DFT results

Task: estimate the TASK result for substitutional gallium (Ga_Hf) near the interface in an amorphous HfO2-on-InGaZn4O7 stack, both layers amorphous (6.0 Å from interface 2 in a-HfO2, coordinated by 6 O) (remark: one site in one model; one charge is only metastable; the glass itself may hold the carrier; involves a charge at which the stack's own anions bond to each other; the same calculation in HSE06 missed its lab check).
Answer: +2/+1 trap level above the valence band edge of amorphous InGaZn4O7 -0.94 eV

Task: estimate the HSE result for W on Zn's site with added H near the interface of amorphous Al2O3 on amorphous InGaZn4O7 (0.0 Å into the amorphous Al2O3 from interface 1) (remark: one site in one model; the glass itself may hold the carrier; the passivant doesn't stay bonded at the defect; its depth differs with its charge; this method missed its lab check).
Answer: +5/+4 trap level above the valence band edge of amorphous InGaZn4O7 1.82 eV and +4/+3 trap level above the valence band edge of amorphous InGaZn4O7 2.05 eV